Calculated properties

Q: What does harmonic transition-state theory on optB88-vdW//rev-vdW-DF2 give for the dissociation of adsorbed H2 into 2 H adatoms on Mo(110) at a Cp coverage of 2.3 nm⁻² (1.75 nm² cell) (remark: the same calculation in rev-vdW-DF2 missed its lab check on clean surfaces' barriers; an adsorbed state may be short-lived)?
A: The log10 of the forward rate constant in s⁻¹ (200 °C) is 13.0, the log10 of the forward rate constant in s⁻¹ (300 °C) is 13.1 and the log10 of the forward rate constant in s⁻¹ (400 °C) is 13.1.

Task: estimate the harmonic transition-state theory on rev-vdW-DF2 result for the reaction CCCCC* → CCC* + C2* on Al-terminated θ-CuAl2(001) (remark: this method missed its lab check on barriers; the surface itself rearranges).
Answer: log10 of the forward rate constant in s⁻¹ (200 °C) -3.0, log10 of the forward rate constant in s⁻¹ (300 °C) -0.3, log10 of the forward rate constant in s⁻¹ (400 °C) 1.6 and log10 of the backward rate constant in s⁻¹ (300 °C, per site at unit coverages) 4.3

Task: estimate the harmonic transition-state theory on optB88-vdW//rev-vdW-DF2 result for H loss from cyclo[C(CC)CCHCHCHCH]* to the surface, giving cyclo[C(CC)CCCHCHCH]* + H*, on Ru(10-15) (remark: the same calculation in rev-vdW-DF2 missed its lab check on barriers).
Answer: log10 of the forward rate constant in s⁻¹ (200 °C) 6.9, log10 of the forward rate constant in s⁻¹ (300 °C) 8.1, log10 of the forward rate constant in s⁻¹ (400 °C) 8.9 and log10 of the backward rate constant in s⁻¹ (300 °C, per site at unit coverages) 7.3

Task: estimate the harmonic transition-state theory on optB88-vdW//rev-vdW-DF2 result for the reaction Ti(N(CH3)2)3(Cp)* → Ti(N(CH3)2)3* + (Cp)* on Al-terminated γ-TiAl(110) (remark: the same calculation in rev-vdW-DF2 missed its lab check on barriers; no saddle, and the path may rise further).
Answer: log10 of the forward rate constant in s⁻¹ (200 °C) 5.9, log10 of the forward rate constant in s⁻¹ (300 °C) 7.0, log10 of the forward rate constant in s⁻¹ (400 °C) 7.8, log10 of the backward rate constant in s⁻¹ (300 °C, per site at unit coverages) -1.9 and log10 of the reaction probability per collision from the gas (300 °C) -3.6

Q: What does harmonic transition-state theory on optB88-vdW//rev-vdW-DF2 give for the reaction SiH3SiH2SiH2* → SiH2SiH2* + SiH3* on Si-terminated C54-TiSi2(111) (remark: the same calculation in rev-vdW-DF2 missed its lab check on barriers)?
A: The log10 of the forward rate constant in s⁻¹ (200 °C) is 6.8, the log10 of the forward rate constant in s⁻¹ (300 °C) is 7.8, the log10 of the forward rate constant in s⁻¹ (400 °C) is 8.5 and the log10 of the backward rate constant in s⁻¹ (300 °C, per site at unit coverages) is 6.5.

Task: estimate the harmonic transition-state theory on rev-vdW-DF2 result for the surface reaction Mo(NH3)(CO)3(ads) → Mo(NH3)(CO)2(ads) + CO(ads) on Mo/N-terminated β-Mo2N(001) (remark: this method missed its lab check on barriers; only an estimate, as no saddle converged).
Answer: log10 of the forward rate constant in s⁻¹ (200 °C) 10.4, log10 of the forward rate constant in s⁻¹ (300 °C) 10.9 and log10 of the forward rate constant in s⁻¹ (400 °C) 11.2

Q: What does harmonic transition-state theory on rev-vdW-DF2 give for the reaction SiI2N(CH3)2* → N(CH3)2* + SiI2* on Si-terminated Mo3Si(110) (remark: this method missed its lab check on barriers)?
A: The log10 of the forward rate constant in s⁻¹ (200 °C) is 3.8, the log10 of the forward rate constant in s⁻¹ (300 °C) is 5.2, the log10 of the forward rate constant in s⁻¹ (400 °C) is 6.1 and the log10 of the backward rate constant in s⁻¹ (300 °C, per site at unit coverages) is 7.5.

Q: What does harmonic transition-state theory on r²SCAN+rVV10//rev-vdW-DF2 give for SiH3F(a) → SiH3(a) + F(a) on NiSi(111)-Ni/Si (remark: the same calculation in rev-vdW-DF2 missed its lab check on barriers)?
A: The log10 of the forward rate constant in s⁻¹ (200 °C) is 5.1, the log10 of the forward rate constant in s⁻¹ (300 °C) is 6.3, the log10 of the forward rate constant in s⁻¹ (400 °C) is 7.1, the log10 of the backward rate constant in s⁻¹ (300 °C, per site at unit coverages) is -5.9 and the log10 of the reaction probability per collision from the gas (300 °C) is -6.0.